DFT results

When Si dangling-bond defect of the N_2O≡Si type near the interface of Si2N2O on Si(001) (3.4 Å into the amorphous Si2N2O from interface 2, total charge 0, reaction: Si-F + H2O → Si-OH + HF) is calculated with r2SCAN+rVV10 (remark: one path at one site in one model; the end differs between HSE06 and r2SCAN; not checked against measurements), the energy of the final state relative to the neutral passivated site alone and H2O in the gas is 1.46 eV.

We ran r2SCAN+SOC + Boltzmann transport with a constant mean free path on trigonal IrTe2 (P-3m1) (r2SCAN lattice parameters and atomic positions) (remark: not checked against measurements; without dispersion, so weakly bound layers or chains may lie too far apart) and found that its transverse orbital magnetoresistance Δρ/ρ (averaged over three axes, with field times mean free path at 100 T nm) is 0.45 %, its transverse orbital magnetoresistance Δρ/ρ (averaged over three axes, with field times mean free path at 1000 T nm) is 21 %, its longitudinal orbital magnetoresistance Δρ/ρ (averaged over three axes, with field times mean free path at 100 T nm) is 0.48 % and its longitudinal orbital magnetoresistance Δρ/ρ (averaged over three axes, with field times mean free path at 1000 T nm) is 25 %.